Computed values

Within r²SCAN, Zr-doped InGaZnO₄ (R3m, 6.25% of In sites, 7.7×10²⁰ cm⁻³) (crystal with separate Ga and Zn layers, neutral dopants in a periodic supercell, undoped r2SCAN lattice parameters, without SOC) (remark: not checked against measurements) is found to have a band velocity renormalization v/v_undoped at the Fermi surface (corrected for Brillouin-zone folding) of 0.99, a band-unfolding weight on the Fermi surface of 98 %, a site-projected band weight on Zr (Fermi surface) of 0.4 % and a projected weight of the undoped band on the atom to be replaced, at the Fermi surface of 1.8 %.
monoclinic Ga₂O₃ (β phase, C2/m) with a substitutional Ta density of 9.5×10²⁰/cm³ (2.5% of the Ga lattice sites) (r2SCAN cell dimensions of the dopant-free crystal, periodic neutral dopants on 6-coordinate sites with O ligands, spin-orbit effects excluded) was studied in r²SCAN (remark: not checked against measurements), where its band velocity renormalization v/v_undoped at the Fermi surface (corrected for Brillouin-zone folding) equals 0.97, its band-unfolding weight on the Fermi surface equals 96 %, its site-projected band weight on Ta (Fermi surface) equals 2.4 % and its projected weight of the undoped band on the atom to be replaced, at the Fermi surface equals 1.3 %.